{"compound": "lanthanum nickel silicide LaNi3Si2", "space_group": "No. 74", "method": "r²SCAN", "net moment [μB/atom]": 0.00}
{"compound": "Cu2AlBS4", "space_group": "No. 82", "method": "HSE", "computed band gap [eV]": 2.98}
{"compound": "Ba2Mg(BO3)2", "space_group": "R-3m", "method": "a learned potential, harmonic, on a structure that the potential relaxed and DFT didn't", "lowest optical phonon at Γ (negative if imaginary) by a learned potential [cm⁻¹]": 62, "highest phonon at Γ without the LO shift by a learned potential [cm⁻¹]": 1242, "lowest phonon among the waves that double the cell (negative if imaginary) by a learned potential [cm⁻¹]": 47, "most imaginary phonon (negative, or 0 if there is none) by a learned potential [cm⁻¹]": 0, "top of the phonon spectrum by a learned potential [cm⁻¹]": 1362, "mean phonon frequency by a learned potential [cm⁻¹]": 466}
{"compound": "ordered HgTe0.8S0.2", "space_group": "No. 160", "method": "Boltzmann equation in r2SCAN", "mean width of the phonons, as a share of their frequency, at 300 K by the Boltzmann equation in r2SCAN [%]": 32.90}
{"compound": "Pt-Cu-Be compound Pt2CuBe", "space_group": "No. 123", "method": "r²SCAN", "energy of formation [eV/atom]": -0.51}
{"compound": "LaAl", "space_group": "Cmcm", "system": "(100) surface", "method": "r2SCAN+rVV10", "work function [eV]": 2.42}
{"compound": "chromium molybdenum fluoride CrMoF6", "space_group": "No. 148", "method": "HSE", "highest vibration at Γ, without the longitudinal shift, in HSE06 [cm⁻¹]": 657, "strength of the strongest infrared line in HSE06 [km/mol per formula unit]": 1949, "strength per volume of all the infrared lines in HSE06 [km/mol per Å³]": 30.28, "share of the strongest infrared line in the strength of all, in HSE06 [%]": 58, "frequency of the strongest infrared line in HSE06 [cm⁻¹]": 513}
{"compound": "Sr2Ir2Sn", "space_group": "Immm", "system": "spin-orbit: if heavy", "method": "the Boltzmann equation for a metal (on r2SCAN's electron-phonon coupling, with PBEsol's spin-orbit correction)", "phonon-limited resistivity at 300 K [μΩ cm]": 47.83, "phonon-limited resistivity at 300 K along the best direction in r2SCAN, with any correction for spin-orbit coupling [μΩ cm]": 30.86, "ratio of the highest to the lowest resistivity by direction in r2SCAN, with any correction for spin-orbit coupling": 5.14, "mean free path of electrons at 300 K in r2SCAN, with any correction for spin-orbit coupling [nm]": 5.1, "Drude lifetime of the electrons at 300 K in r2SCAN, with any correction for spin-orbit coupling [fs]": 9.8, "resistivity at 300 K of a square wire 8 nm wide in r2SCAN, with any correction for spin-orbit coupling [μΩ cm]": 47.2}